carbon substituting for oxygen together with added hydrogen near the amorphous HfO$_{2}$/amorphous In$_{3}$GaZn$_{2}$O$_{8}$ interface, within non-crystalline In$_{3}$GaZn$_{2}$O$_{8}$, 2.5 Å from interface no. 1 by HISS (remark: one site in one model; the glass itself may hold the carrier; the passivant doesn't stay bonded at the defect; includes a wider rearrangement of the stack; its depth differs with its charge; the same calculation in HSE06 missed its lab check) → (+7/+5) charge transition level above the VBM of amorphous In$_{3}$GaZn$_{2}$O$_{8}$ 2.55 eV, (+5/+3) charge transition level above the VBM of amorphous In$_{3}$GaZn$_{2}$O$_{8}$ 2.79 eV